DFT results

HfZr2N3 (C2/m) (C2/m order with 50% unlike pairs) was studied in GGA-PBE (remark: doubtful: it includes the strain energy of another functional's geometry), where its configurational energy relative to the ordered C2/m structure containing 44% unlike pairs equals 4.484 meV/atom.